Simulation summary

HSE06 on r2SCAN geometries predicts that an O atom (bonded to 1 In, 1 Ga and 1 Zn; 2.90 Å from the defect) at interstitial H (charge +1; as a hydroxyl; nearest metals Zn at 2.6 Å, In at 2.6 Å, In at 2.7 Å, Zn at 2.9 Å and Zn at 3.1 Å) in low-density non-crystalline InGaZnO4 (mass density 5.24 g/cm³) (remark: such values missed their lab check; a learned potential made the glass) has a ¹⁷O C_Q of 5.48 MHz.